First-principles data

Ti(NH2)Cp2 adsorbed on N/Ti-terminated TiN(100) by rev-vdW-DF2 → Ti-H bond length within the adsorbate 1.96 Å, Ti-N bond length within the adsorbate 2.07 Å